Calculated properties

Task: estimate the RPBE//rev-vdW-DF2 result for HCl adsorbed on the Al-terminated RuAl(100) surface pre-covered by 5.6 Cl nm⁻² (1.07 nm² cell) (remark: the same calculation in rev-vdW-DF2 missed its lab check on clean surfaces; an adsorbed state may be short-lived; the search may have missed a lower arrangement of the layer).
Answer: adsorption energy E$_{ads}$ (negative = bound) -0.26 eV

Q: What does r²SCAN+rVV10//rev-vdW-DF2 give for Ni(dmap)2 adsorbed on Ni/Si-terminated NiSi(111) precovered with 3.9 I per nm² (1.54 nm² cell, dmap: 1-dimethylamino-2-propoxide) (remark: the same calculation in rev-vdW-DF2 missed its lab check on clean surfaces)?
A: The adsorption energy E$_{ads}$ (negative = bound) is -4.16 eV.

Q: What does optB88-vdW//rev-vdW-DF2 give for atomic I adsorbed on Rh(111) precovered with 3.0 CH2CHCH2 per nm² (1.01 nm² cell) (remark: the same calculation in rev-vdW-DF2 missed its lab check on clean surfaces)?
A: The adsorption energy E$_{ads}$ (negative = bound) is -3.23 eV and the adsorption energy relative to that on the clean surface (positive = destabilized) is 0.09 eV.

Task: estimate the rev-vdW-DF2 result for Co(iPr-dad)2 adsorbed on Co/Si-terminated CoSi2(110) (iPr-dad: 1,4-diisopropyl-1,4-diazabutadiene) (remark: this method missed its lab check).
Answer: adsorption energy E$_{ads}$ (negative = bound) -1.64 eV and formation energy referenced to solid Co and gas-phase CH$_{4}$, NH$_{3}$ and H$_{2}$ 14.38 eV

Task: estimate the rev-vdW-DF2 result for EtCpH adsorbed on Al-terminated Ni2Al3(10-11) (EtCpH: 1-ethylcyclopentadiene) (remark: this method missed its lab check).
Answer: adsorption energy E$_{ads}$ (negative = bound) -1.99 eV and formation energy w.r.t. CH$_{4}$(g) + H$_{2}$(g) 5.11 eV

Q: What does rev-vdW-DF2 give for Ru(acac)2(CO)2 adsorbed on Ru(10-15) precovered with 1.2 acac per nm² (1.69 nm² cell, acac: acetylacetonate) (remark: this method missed its lab check on clean surfaces)?
A: The adsorption energy E$_{ads}$ (negative = bound) is -2.98 eV.

Q: What does RPBE//rev-vdW-DF2 give for CH$_{3}$I adsorbate on NiAl(100), Al-terminated (remark: the same calculation in rev-vdW-DF2 missed its lab check)?
A: The adsorption energy E$_{ads}$ (negative = bound) is -0.22 eV and the formation energy (gas-phase references: CH$_{4}$, HI, H$_{2}$) is 0.51 eV.

Task: estimate the r²SCAN+rVV10//rev-vdW-DF2 result for MoBr$_{4}$ adsorbed on the Si-terminated (110) face of Mo$_{3}$Si after preadsorption of 7.4 CH$_{3}$ species per nm² (1.35 nm² cell) (remark: the same calculation in rev-vdW-DF2 missed its lab check on clean surfaces; the layer has a lower arrangement that the search missed).
Answer: adsorption energy E$_{ads}$ (negative = bound) -0.52 eV

Task: estimate the r²SCAN+rVV10//rev-vdW-DF2 result for WOCl$_{4}$* on Si-terminated tetragonal WSi$_{2}$(112) with I* preadsorbed at 5.6 nm⁻² (1.24 nm² cell) (remark: the same calculation in rev-vdW-DF2 missed its lab check on clean surfaces; the surface itself rearranges; the layer rearranges into a higher form than its reference, and a lower one may exist; the layer has a lower arrangement that the search missed; may include a further rebuilding of the surface).
Answer: adsorption energy E$_{ads}$ (negative = bound) -1.01 eV

Q: What does r²SCAN+rVV10//rev-vdW-DF2 give for O$_{3}$ on Ir(111) in the presence of preadsorbed Cp (1.9 × 10¹⁴ cm⁻²) (1.61 nm² cell) (remark: the same calculation in rev-vdW-DF2 missed its lab check on clean surfaces; includes a transfer of charge that depends on the cell, and is probably overstated; an adsorbed state may be short-lived; only a state on top of the layer, and a chemisorbed one may have been missed; it may split as it lands; the layer has a lower arrangement that the search missed)?
A: The adsorption energy E$_{ads}$ (negative = bound) is -0.99 eV.

Task: estimate the optB88-vdW//rev-vdW-DF2 result for Al(C2H5)3 adsorbed on Al/Co-terminated CoAl(110) precovered with 2.2 CH2CHCH2 per nm² (0.91 nm² cell) (remark: the same calculation in rev-vdW-DF2 missed its lab check on clean surfaces; an adsorbed state may be short-lived).
Answer: adsorption energy E$_{ads}$ (negative = bound) -1.21 eV and adsorption energy relative to that on the clean surface (positive = destabilized) 0.46 eV

Task: estimate the ωB97M-V//r²SCAN+rVV10 result for O$_{2}$ on the fluorinated (0001) surface of wurtzite ZnO, bridging F density 5.6 nm⁻² (coverage 0.92 per nm², intact) (remark: not checked against measurements; the slab has an unscreened polarization field).
Answer: adsorption energy (negative if bound) -0.21 eV